Calculated properties

amorphous InGaO_x (In/Ga = 2/1), O atom (bonded to 2 In and 1 Ga; 3.32 Å from the defect) at an O vacancy holding one H (charge -1; as H on metal; the missing O was bonded to 2 In and 1 Ga; nearest metals Ga at 1.9 Å, In at 2.2 Å, In at 2.3 Å, In at 3.0 Å and In at 3.6 Å) | r2SCAN meta-GGA (remark: such values missed their lab check; a learned potential made the glass; it may ionize in a larger cell; metals trap two of the electrons, and in HSE06 such forms are almost never as stable as charge +1; includes a lasting rearrangement of the glass) | C_Q (e²qQ/h) of ¹⁷O 4.38 MHz | electric field gradient asymmetry parameter 0.65
(001) face of monoclinic HfO2, reconstructed while bare and then modified by replacing O with 2 F at 0.9 per nm², recoil ejection of Hf from the surface, kick along the outward normal to the Hf atom, which has 5 Hf-O and 1 Hf-F bonds to the surface and lies 1.20 Å below the highest atom, 1.06 nm² cell at 0 K, one trajectory after a recoil of 18.36 eV, the departing fragment being the kicked atoms with any ligands that hung on them, less any that have broken away | r2SCAN molecular dynamics | F_max, restoring force on the departing fragment 6.34 eV/Å | height of the departing fragment above its starting position at the greatest restoring force 2.70 Å
hydroxylated α-Al2O3(0001) surface with 15.3 bridging OH groups per nm², Cl atom (in Cl5Mo; bonded to Mo; accepting an H bond from O; one of 5 alike) of reacted MoCl5 (turned into Cl5HMoO (with OH from the slab, with no bond to the surface)), adsorption density 0.73 nm⁻² | HSE06 ΔSCF on r2SCAN+rVV10 geometries (remark: not checked against measurements; other products may be lower) | Cl 2p3/2 BE shift (reference: Cl attached to H in HCl vapor) -4.77 eV
α-cristobalite SiO2(101) surface with 4.9 single silanol groups per nm², band of the O-H stretch of hydrogen-bonded OH bonded to Si (the higher in wavenumber of 2 such; one mode per cell) at the reacting site after the step O-H* + SiMe3(OEt) → O-SiMe2(OEt)* + CH4, 1.6 nm² surface cell | rev-vdW-DF2 (remark: such values missed their lab check in r2SCAN+rVV10; the product may have lower forms) | band position (harmonic approximation) 3434 1/cm
silicon carbide in P63mc, interstitial oxygen at the basal 30° Shockley partial with an carbon core, 4H polytype, Burgers vector 1/3⟨1-100⟩, line along ⟨11-20⟩, glide plane (0001), core structure: glide set, with its core atoms paired along the line, one defect per 12.3 Å of line | r2SCAN meta-GGA (remark: this method missed its lab check in Si; the core shifts or is rebuilt, so it depends on the defects' spacing) | defect–dislocation interaction energy at defect charge q = 0, with attraction counted as positive 2.75 eV | defect–dislocation interaction energy at defect charge q = -2, with attraction counted as positive 3.65 eV
reaction ScCp2Cl* → ScCp2* + Cl* on Sc/Si-terminated ScSi(010) (axes c < a < b) | r2SCAN+rVV10//rev-vdW-DF2 (remark: the same calculation in rev-vdW-DF2 missed its lab check) | activation barrier relative to the adsorbed reactant 0.30 eV | transition-state energy referenced to the vapour-phase reactant -2.26 eV
F⁻-assisted aqueous reaction SiF3-N(SiH3)2 + H2O (Si–N cleavage, silicon nitride cluster model), plus 3 explicit H2O, etchant conc. 1 M, proceeding associatively | LC-ωPBE-D3(BJ)/SMD//B3LYP-D4 (remark: this method missed its lab check; another of the molecules may react from a side branch more easily; ωB97M-V's Si-N barriers are far below those from measured etch rates) | ΔG‡ at 25 °C (maximum rise in G from the reactants or any prior minimum) 62.6 kJ mol⁻¹ | lg(k/s⁻¹) per bond from Eyring theory at 25 °C and c(etchant) = 1 mol/L 1.8
bare NiAl(110), C atom (bonded to 3 F and C; one of 2 alike) of intact adsorbed hexafluoroacetylacetone (enol), coverage 1.08 per nm² | PBEsol ΔSCF on r2SCAN+rVV10 geometries (remark: not checked against measurements) | core-level C 1s binding-energy shift (relative to C bonded to 3 F and C in gaseous Hhfac, a mean over 2 such atoms, after adding the adsorbate-free surface's work function) -2.52 eV
trinickel silicide in Pm-3m, Al_Ni | optB86b-vdW on r2SCAN geometries (remark: not checked against measurements) | heat of solution of aluminum (references: bulk Al and bulk Ni) -0.45 eV
β-silicon nitride, Ti_Si-C_Si associate, total magnetic moment 0 μB for q = 0 and 1 μB for q = -1, metastable configuration at q = 0 | HISS (remark: this method missed its lab check) | (-1/0) defect level above the top of the valence band 3.20 eV | (-1/0) defect level below the bottom of the conduction band 3.43 eV
wurtzite aluminum nitride, V_Al-Sc_Al associate, charge 0, spin 3/2, about Cs symmetry, nucleus: Al with 4 N at 1.87 to 1.89 Å, 1.87 Å from the atom with the most spin, mean of 2 alike, the higher in isotropic coupling's size of 2 such | DD-PBE0 on HSE06 geometries (remark: the sign means little, as η is near 1) | ²⁷Al CQ 2.67 MHz
H_i near the SiO2/Si(001) interface in model 2, depth of 3.9 Å in amorphous SiO2 from interface 1, 1 H neighbor(s) in charge state +1, 1 H neighbor(s) in charge state -1 | TASK (remark: one site in one model; its rebonding leaves an atom further out short of a bond; the defect moves or rebonds away from this site; the same calculation in HSE06 missed its lab check) | Hubbard U of the defect level, U_eff, with q = 0 as the middle charge state 0.76 eV